DFT results

DFT (LDA) gives the (10-10) surface of hcp Y (thickness t = 15.6 Å) (remark: doubtful: it includes the strain energy of another functional's geometry) a surface energy of 1.1 J/m².
DFT-PBEsol predicts that the (11-20) surface of AlGaInAs₃ in P3m1 (thickness t = 8.2 Å) has a surface energy of 0.6 J/m².
SCAN gives the (010) surface of NbVO5 in Cm (5.6 Å film) (remark: doubtful: it includes the strain energy of another functional's geometry) a surface energy of 0.6 J/m².
DFT-PBE predicts that the (1 0 0) surface of BiMgK in P4/nmm (thickness t = 12.2 Å) (remark: doubtful: it includes the strain energy of another functional's geometry) has a surface energy of 0.4 J/m².
PET-MAD-S 1.6 (machine-learned potential) predicts that the (0001) surface of rhombohedral Sb in R-3m (3.7 Å film) has a surface energy of 0.2 J/m².
DFT-PBEsol predicts that the (11-20) surface of w-BN in P63mc (8.9 Å film) (remark: doubtful: it includes the strain energy of another functional's geometry) has a surface energy of 2.5 J/m².
DFT (LDA) predicts that the (11-20) surface of BaMgC2O6 in R-3m (7.5 Å film) (remark: doubtful: it includes the strain energy of another functional's geometry) has a surface energy of 1.0 J/m².
MACE-MPA-0 (machine-learned potential) predicts that the (0 0 1) surface of Zr₂HfCN₂ in Immm (thickness t = 9.8 Å) has a surface energy of 2.1 J/m².